Crystal; Symmetry; Method; Result
orthorhombic Ti4Mo3Pd; Pmmm; r2SCAN meta-GGA; "shortest Ti–Mo bond length 2.66 Å; shortest Ti–Pd bond length 2.73 Å"
Y6As3P2Te; C2/m; r2SCAN meta-GGA; "shortest Y–As bond length 2.81 Å; shortest Y–P bond length 2.85 Å; shortest Y–Te bond length 3.03 Å"